the gas-phase reaction Se(vinyl)2 → SeH(vinyl) + C2H2 | ωB97M-V (remark: not checked against measurements) | activation enthalpy at 298 K (one step): 331.3 kJ/mol | Gibbs energy of activation at 298 K and 1 bar (one step): 328 kJ/mol | Gibbs energy of activation at 500 K and 1 bar (one step): 326 kJ/mol | Gibbs energy of activation at 700 K and 1 bar (one step): 324 kJ/mol | activation entropy at 298 K and 1 bar (one step): 11 J/(mol K)
gas-phase reaction GeMe3(NHEt) → GeHMe3 + HN=CHMe | CCSD(T)//PBE0-D3(BJ) (remark: not checked against measurements) | activation enthalpy at 298 K (one step): 308.0 kJ/mol
gas-phase reaction BH2(CF3) → BH + CHF3 | r²SCAN-D4//PBE0-D3(BJ) (remark: not checked against measurements; the program warned about an electronic state) | activation enthalpy at 298 K (one step): 381.7 kJ/mol
gas-phase reaction Ir(acac)3 → Ir(acac)2(CH3) + CH3C(O)CHCO, acac: acetylacetonate | RPBE//PBE0-D3(BJ) (remark: the same calculation in ωB97M-V missed its lab check on main-group barriers; a bond opens before this saddle, over an unknown barrier) | activation enthalpy at 298 K (one step): 329.5 kJ/mol
gas-phase silylation Pt(MeCp)(CH3)3 + SiH4 → Pt(SiH3)(CH3)3 + MeCpH, MeCpH: 1-methylcyclopentadiene | r²SCAN-D4//ωB97X-D3(BJ) (remark: not checked against measurements) | activation enthalpy at 298 K (from separated reactants, singlet path): 112.4 kJ/mol
gas-phase reaction AlEt3 + H2O → AlEt2(OH) + C2H6 | PBE0-D3(BJ) (remark: not checked against measurements; the reactants first form a complex; the barrier from the reactants' complex may be much higher) | activation enthalpy at 298 K (one step, from separated reactants): -24.5 kJ/mol | activation entropy at 298 K and 1 bar (one step, from separated reactants): -156 J/(mol K)
the gas-phase reaction Hf(CH3O)(MeCp)2(CH3) + SiH3NHSiH3 → Hf(N(SiH3)2)(MeCp)2(CH3) + CH3OH, second reactant: a molecular model of an imide bridge; surface modeled: silicon nitride | PW6B95-D3(BJ)//ωB97X-D3(BJ) (remark: not checked against measurements) | activation enthalpy at 298 K (from separated reactants, singlet path): 45.8 kJ/mol
gas-phase reaction MoOCl4 + cyclo[OSiH2OSiH2] → MoO(OSiH2OSiH2Cl)Cl3, second reactant: a molecular model of a siloxane ring of two Si; surface modeled: silica | r²SCAN-D4//ωB97X-D3(BJ) (remark: not checked against measurements) | activation enthalpy at 298 K (from separated reactants, singlet path): -24.9 kJ/mol
gas-phase reaction CH2CHCHCCH2 → CH2CCHCCH + H2 | RPBE//PBE0-D3(BJ) (remark: the same calculation in ωB97M-V missed its lab check on main-group barriers) | activation enthalpy at 298 K (one step): 321.3 kJ/mol
gas-phase reaction Al(N(CH3)2)2(EtCp) → AlH(N(CH3)2)(EtCp) + CH3NCH2 | optB88-vdW//PBE0-D3(BJ) (remark: the same calculation in ωB97M-V missed its lab check on main-group barriers) | activation enthalpy at 298 K (one step): 144.9 kJ/mol
gas-phase reaction Mg(NHMe)2 → MgH(NHMe) + HN=CH2 | ωB97M(2)//PBE0-D3(BJ) (remark: not checked against measurements; the saddle lies below the separated products) | activation enthalpy at 298 K (one step): 135.8 kJ/mol
gas-phase reaction ZnH(NEtMe) → ZnH2 + MeN=CHMe | r²SCAN-D4//PBE0-D3(BJ) (remark: not checked against measurements) | activation enthalpy at 298 K (one step): 148.9 kJ/mol
the gas-phase reaction Mo(NEtMe)6 + NH3 → Mo(NH2)(NEtMe)5 + HNEtMe | ωB97M(2)//PBE0-D3(BJ) (remark: not checked against measurements; the barrier from the reactants' complex may be much higher) | activation enthalpy at 298 K (one step, from separated reactants): 261.4 kJ/mol
addition channel of the gas-phase MoO2Br2 + H2 reaction leading to MoH(O)(OH)Br2 | ωB97M-V//ωB97X-D3(BJ) (remark: not checked against measurements) | activation enthalpy at 298 K (from separated reactants, singlet path): 175.6 kJ/mol
gas-phase reaction SiH3(NEtMe) → SiH4 + MeN=CHMe | CCSD(T)//PBE0-D3(BJ) (remark: not checked against measurements) | activation enthalpy at 298 K (one step): 306.2 kJ/mol
gas-phase reaction Zn(NMe2)2 → ZnH(NMe2) + MeN=CH2 | r²SCAN-D4//PBE0-D3(BJ) (remark: not checked against measurements) | activation enthalpy at 298 K (one step): 162.0 kJ/mol
gas-phase reaction Sc(vinyl)3 → ScH(vinyl)2 + C2H2 | ωB97M(2)//PBE0-D3(BJ) (remark: not checked against measurements; the saddle lies below the separated products) | activation enthalpy at 298 K (one step): 148.3 kJ/mol
protonolysis reaction ZrCl4(g) + CH3OH(g) → Zr(CH3O)Cl3(g) + HCl(g) | PBE0-D3(BJ)//ωB97X-D3(BJ) (remark: the same calculation in ωB97M-V missed its lab check on activation energies) | activation enthalpy at 298 K (from separated reactants, singlet path): -2.6 kJ/mol
the gas-phase silylation TaF5 + Si2H6 → Ta(SiH3)F4 + SiH3F | CCSD(T)//ωB97X-D3(BJ) (remark: not checked against measurements; its basis overbinds saddles with such heavy atoms, so the barrier is probably too low) | activation enthalpy at 298 K (from separated reactants, singlet path): 106.4 kJ/mol
abstraction reaction AlF3 + SiH3 → AlF2 + SiH3F in the gas phase | PW6B95-D3(BJ)//ωB97X-D3(BJ) (remark: the same calculation in ωB97M-V missed its lab check on activation energies; the saddle lies below the separated products) | activation enthalpy at 298 K (from separated reactants, doublet path): 0.2 kJ/mol
gas-phase reaction CoCp(cod) + H2 → CoH(cod) + CpH, cod: 1,5-cyclooctadiene | ωB97M(2)//PBE0-D3(BJ) (remark: not checked against measurements; the saddle lies below the separated products; far from the other functionals; the products need a change of spin; oxidative addition wasn't searched) | activation enthalpy at 298 K (one step, from separated reactants): 323.8 kJ/mol
the gas-phase reaction TaHF4 → TaF3 + HF | r²SCAN-D4//PBE0-D3(BJ) (remark: not checked against measurements; the saddle lies below the separated products) | activation enthalpy at 298 K (one step): 275.2 kJ/mol
addition channel of the gas-phase MoO2Cl2 + HI reaction leading to MoO(OH)Cl2I | r²SCAN-D4//ωB97X-D3(BJ) (remark: not checked against measurements) | activation enthalpy at 298 K (from separated reactants, singlet path): 46.4 kJ/mol
the gas-phase reaction Mo(OiPr)4 → MoH(OiPr)3 + Me2CO | PBE0-D3(BJ) (remark: not checked against measurements; a ground state's spin is unsure) | activation enthalpy at 298 K (one step): 115.2 kJ/mol | activation entropy at 298 K and 1 bar (one step): -11 J/(mol K)